First-principles data

| formula | system | method | remark | log10(r/s⁻¹) for barrier crossing per vacant site from the gas at 1 Torr and 25 °C | log10(r/s⁻¹) for barrier crossing per vacant site from the gas at 1 Torr and 250 °C | log10(r/s⁻¹) for barrier crossing per vacant site from the gas at 1 Torr and 600 °C | log₁₀ of the surface reaction rate constant k (s⁻¹) from the adsorbed state at 25 °C | log₁₀ of the surface reaction rate constant k (s⁻¹) from the adsorbed state at 250 °C | log₁₀ of the surface reaction rate constant k (s⁻¹) from the adsorbed state at 600 °C |
|---|---|---|---|---|---|---|---|---|---|
| (101) α-cristobalite SiO2 bearing 4.9 OCH3 groups per nm² | etch step (*O)3Si(OCH3) + HCl(g) → (*O)3SiCl + CH3OH(g) (HCl replacing OCH3), 1.63 nm² cell | transition-state theory on HSE06-D3(BJ)//r2SCAN+rVV10 | r2SCAN+rVV10 missed its lab check on barriers | -17.1 | -8.9 | -4.4 | -12.4 | -2.1 | 3.4 |